| Crystal | Symmetry | System | Theory | Density of states within about 0.4 eV of the Fermi level [states/eV per atom] |
|---|---|---|---|---|
| Nb5Si3 | I4/mcm | +3% biaxial strain in the (001) plane, other dimensions held | GGA-PBE | 0.455 |